Simulation summary

trigonal Mg2Zn4S5Te (space group #143), neutral Zn monovacancy (next to 3 S and 1 Te), simulation box of 36 atoms
functional: r2SCAN+D3(BJ)-ATM
net spin magnetization integrated over the cell: 2 Bohr magnetons
highest spin magnetic moment among all atomic sites: 0.406 Bohr magnetons